Simulation summary

crystal	symmetry	case	theory	single-grain lattice thermal conductivity κl (a axis, 100 nm grain) [W/mK]	b-axis lattice thermal conductivity of a single 100 nm grain [W/mK]	phonon thermal conductivity in the c direction inside one 100 nm grain [W/mK]
SnSi₂As₄	P-42m, No. 111	600 K	r²SCAN	4.3	4.3	2.5
LiLa2OsO6	P21/c	at 300 K	r²SCAN	2.5	1.8	2.5
La₂P₃N₇	C2/c, No. 15	600 K	r²SCAN	6.0	3.2	6.5
Li₄GeO₄	Cmcm, No. 63	600 K	r²SCAN	4.0	3.6	4.8
Hf₂NiRuSb₂	I-42d, No. 122	600 K	r²SCAN	4.0	4.0	3.7
SrNi2O4	P21/m	at 600 K	r2SCAN+U	3.7	1.6	2.4
Mg₂TaMoO₆	R3, No. 146	300 K	r2SCAN+U	4.9	4.9	5.2
InSbO₄	P2₁/c, No. 14	600 K	r²SCAN	6.3	6.1	7.0
Cu₃NbSeS₃	R3m, No. 160	300 K	r²SCAN	2.5	2.5	2.7
LiUN2	I41/amd	at 300 K	r²SCAN	5.5	5.5	5.2
NaSr₂AlP₃	C2/m, No. 12	300 K	r²SCAN	0.85	1.1	0.87
Ba₂TmInSe₅	Cmc2₁, No. 36	600 K	r2SCAN+rVV10	1.3	0.46	0.59
AlMoO(PO₄)₂	P4/ncc, No. 130	300 K	r2SCAN+U	1.5	1.5	1.6
ordered Mg₀.₇₅Zn₀.₂₅V₂O₄	C2, No. 5	300 K	r2SCAN+U	9.6	9.8	9.4
AlSiAsS	P3m1, No. 156	600 K	r2SCAN+rVV10	11	11	0.70
AgIn5Te8	P-42m	at 300 K	r2SCAN+rVV10	1.5	1.5	0.62